Compound  Space group  System  Functional  Result
VCoGe  P63/mmc  (0001)-plane biaxial strain: -0.8%  AM05  energy relative to the unstrained cell 2.281 meV/atom; mean in-plane stress, positive in tension -3.697 GPa
LuBrI2  P21/m  (010)-plane biaxial strain: +0.75%  r²SCAN+D3(BJ)  energy relative to the unstrained cell 0.259 meV/atom; mean in-plane stress, positive in tension 0.145 GPa
Sr2IrH5  I4mm  ε_[001] = +2.4%, uniaxial  LDA  energy relative to the unstrained cell 2.075 meV/atom; uniaxial stress, positive in tension 2.129 GPa
ZrNi4Ag  F-43m  (001)-plane biaxial strain: -1.2%  EAM (force field)  energy relative to the unstrained cell 2.522 meV/atom; mean in-plane stress, positive in tension -2.601 GPa
CaAl2Te4  P4/nbm  (001)-plane biaxial strain: -1%  GGA-PBEsol  energy relative to the unstrained cell 1.174 meV/atom; mean in-plane stress, positive in tension -0.638 GPa
B2 CoAl  Pm-3m  +2.4% shear strain between [110] and [001]  PET-MAD-S 1.6 (machine-learned potential)  energy relative to the unstrained cell 3.203 meV/atom; shear stress 3.851 GPa
CaIrO3-type MgSiO3  -  ε_[010] = +1%, uniaxial  SCAN+rVV10  energy relative to the unstrained cell 0.934 meV/atom; uniaxial stress, positive in tension 4.185 GPa
HfTiSn2C4  P3m1  (11-20)-plane biaxial strain: -3%  r²SCAN  energy relative to the unstrained cell 22.92 meV/atom; mean in-plane stress, positive in tension -7.740 GPa
Co2SbAsS2  P21  uniaxial ε_[001] = +3%, ε_⊥ = 0  LDA  energy relative to the unstrained cell 13.06 meV/atom; uniaxial stress, positive in tension 9.115 GPa
cubic KTaO3  -  sheared by +3.6% between the [110] and [001] axes  PET-OMAD-S (machine-learned potential)  energy relative to the unstrained cell 4.771 meV/atom; shear stress 3.381 GPa
AgAuAl2O4  P-6m2  ε_[0001] = +3%, uniaxial  r²SCAN  energy relative to the unstrained cell 13.61 meV/atom; uniaxial stress, positive in tension 12.98 GPa
NaInSnF6  P312  (0001) plane strained biaxially by +1%, remaining dimensions unchanged  GGA-PBEsol  energy relative to the unstrained cell 0.745 meV/atom; mean in-plane stress, positive in tension 0.645 GPa